Q: What does PET-OMAD-S (machine-learned potential) give for SiC (space group P3m1)?
A: The total energy per atom referenced to the wurtzite (B4) structure is -3.59 meV/atom.

Q: What does revPBE+D3(BJ) give for aluminum nitride (space group Pa3̄) (remark: doubtful: it includes the strain energy of another functional's geometry)?
A: The total energy per atom referenced to the wurtzite (B4) structure is 403.4 meV/atom.

Q: What does DFT (r2SCAN) give for 4H-zinc sulphide (initialized in form 2 of P63mc)?
A: The total energy per atom referenced to the wurtzite (B4) structure is -1.35 meV/atom.

Task: estimate the PBE+D3(BJ) result for B1 zinc oxide.
Answer: total energy per atom referenced to the wurtzite (B4) structure 102.7 meV/atom